When Ba$_3$Au$_2$ in R$\bar{3}$, no. 148 is calculated with r²SCAN, the plasma energy ħω_p is 1.65 eV, the r.m.s. Fermi speed is 2.25 ×10⁵ m/s, the ρλ is 43.6 ×10⁻¹⁶ Ω m², the lowest plasma frequency ω$_p$ is 1.64 eV, the maximum plasma frequency is 1.66 eV and the ρ × λ (best axis) is 42.5 ×10⁻¹⁶ Ω m².

We ran r²SCAN on Sc2TaPt9 in P4/mmm and found that its interband part of Im ε(ω) at a photon energy of 3 eV is 27 and its interband part of Im ε(ω) at a photon energy of 5 eV is 8.4.

We ran r²SCAN on CaCoZnGa$_2$ in P4/mmm, no. 123 and found that its E$_f$ is -0.26 eV atom⁻¹.

When La3YSe4 in Cmmm is calculated with r2SCAN+rVV10, the R(450 nm) is 16 %, the R(550 nm) is 31 %, the R(633 nm) is 46 % and the R(650 nm) is 52 %.

When Ba$_3$Al$_2$SnGe in Imm2, no. 44 is calculated with r²SCAN, the ε$_1$ at 633 nm is 8.0 and the Im(ε) at 633 nm is 13.

When YBO$_3$ in R$\bar{3}$c, no. 167 is calculated with r²SCAN, the ab-plane effective electron mass is 1.2 mₑ and the electron m* (∥ c) is 1.2 mₑ.

When Ba$_2$Zn$_3$In$_5$ in Ibam, no. 72 is calculated with r²SCAN, the N(E$_F$) is 0.38 per eV per atom.

When Sc$_2$AgAu$_2$ in P4/mbm, no. 127 is calculated with r²SCAN, the average QTAIM charge of Sc is 1.67 e, the average QTAIM charge of Ag is -0.36 e and the average QTAIM charge of Au is -1.49 e.

We ran r2SCAN + spin-orbit coupling on defect chalcopyrite CdAl$_2$Se$_4$ and found that its valence-band split-off energy is 0.37 eV, its spin splitting of the valence band is 0.00 meV and its magnitude of the conduction-band spin splitting is 0.00 meV.

We ran r²SCAN on LaPtZnGa$_2$ in Imm2, no. 44 and found that its elastic constant C$_{11}$ is 158 GPa, its elastic constant C$_{12}$ is 46.3 GPa, its elastic constant C$_{13}$ is 86.9 GPa, its elastic constant C$_{22}$ is 148 GPa, its elastic constant C$_{23}$ is 83.8 GPa and its elastic constant C$_{33}$ is 142 GPa.

We ran r²SCAN on Ba$_2$NiRhZn$_6$ in R$\bar{3}$m, no. 166 and found that its Ni–Zn nearest-neighbor distance is 2.37 Å, its Rh–Zn nearest-neighbor distance is 2.46 Å and its Ba–Zn nearest-neighbor distance is 3.38 Å.

We ran r2SCAN+rVV10 on U2VSe6 in C2/m and found that its V–Se nearest-neighbor distance is 2.55 Å and its U–Se nearest-neighbor distance is 2.71 Å.

We ran HSE06 on Sr$_{11}$Os$_4$O$_{24}$ in C2/c, no. 15 and found that its calculated minimum direct band gap is 1.32 eV.

We ran r²SCAN on Au$_2$ZrSn in P4/mmm, no. 123 and found that its unscreened intraband plasma energy is 5.07 eV, its lowest unscreened intraband plasma energy over electric-field directions is 4.67 eV, its first (lowest) plasmon energy is 12.76 eV, its solar absorptance α$_s$ (opaque) is 44 %, its luminous transmittance T$_{lum}$ for a 10 nm thin film is 23 % and its hyperbolic bandwidth is 0.00 eV.

When CaAu$_2$Zn$_5$ in Immm, no. 71 is calculated with r²SCAN, the volume is 18.1 Å3/atom.

We ran r2SCAN + spin-orbit coupling on Y$_2$Hf$_2$O$_7$ pyrochlore and found that its valence-band split-off energy is 0.19 eV, its spin splitting of the valence band is 0.00 meV, its linear spin-splitting coefficient for holes is 0.00 eV Å, its magnitude of the conduction-band spin splitting is 0.00 meV and its conduction-band spin-splitting constant α is 0.00 eV Å.